## Zn₄ScCa (#216), Zr replacing Sc (ZrSc), 1 in 4
r²SCAN results
lattice parameter a: 7.536 angstrom
average bond length at the dopant site (16 nearest neighbors): 3.146 angstrom
ΔV_atom/V_atom: -0.193 %

## TaCr2 (Fd-3m), Mg substituting for Ta, 1 in 8
r²SCAN results
substitution energy E_sub: 1.4 eV